Simulation summary

PBE+D3(BJ) gives LiYF2I2 (space group R3m) (remark: without LO-TO splitting) a highest optical phonon frequency at Γ of 557 cm-1.

PBE+D3(BJ) gives As₂PI (space group P3m1) a density of states N(E) averaged over approximately EF ± 0.4 eV of 0.399 states/eV per atom.

GGA-PBEsol predicts that Ca₃TiCBi₂ (space group P6̄m2) has a calculated electronic band gap of 0.00 eV.

PET-OMat-S (machine-learned potential) gives IrO₂ (iridium dioxide) (space group Pa3̄) ((111) biaxial strain, ε = +2%) an E_strained − E_unstrained of 12.52 meV atom⁻¹ and a mean in-plane stress (negative in compression) of 9.798 GPa.

GGA-PBEsol gives Ti₄CN₃ (space group Pm3̄m) (-0.5% [110] uniaxial strain) a mean atomic volume of 9.4 Å^3/atom.

GGA-PBEsol gives Sn3Ge4Si5 (space group P3m1) (-1.5% biaxial strain in the (0001) plane) a cell parameter a of 4.014 Å, a lattice parameter c of 20.36 Å, a density of 4.600 g/cm3, an avg. NN distance rNN of 2.449 Å, a minimum first-shell coordination distance d_min of Si of 2.367 Å and a distance from Si to its farthest first-shell neighbor of 2.517 Å.

GGA-PBE gives MoGeSi (space group Cmcm) (shear strain of +1.12% between the [100] and [010] directions) a density of states N(E) averaged over approximately EF ± 0.2 eV of 0.136 states/eV per atom, an E_strained − E_unstrained of 0.929 meV atom⁻¹ and a tangential stress of 1.829 GPa.

revPBE gives ordered Hf₀.₅Zr₀.₅N (space group P4/mmm) (remark: without LO-TO splitting) a highest optical phonon frequency at Γ of 489 cm-1.

GGA-PBE gives VTaC₂ (space group P6̄) ((112̄0) biaxial strain, ε = -2.4%) a mean atomic volume of 10.9 Å^3/atom.

HSE gives a nanosheet of ordered SnSe₁.₅Te₀.₅ (remark: doubtful: the step to a band edge, which was taken from another method's bands, may not hold here) an ionization energy of 5.70 eV.

LAK predicts that NbSn2S6 (space group P-3m1) (at 3 GPa) has a density of states N(E) averaged over approximately EF ± 0.2 eV of 0.250 states/eV per atom.

GGA-PBEsol predicts that Sn5SiGe6 (space group P3m1) (+1% biaxial strain in the (11-20) plane) has a mean atomic volume of 27.6 Å^3/atom.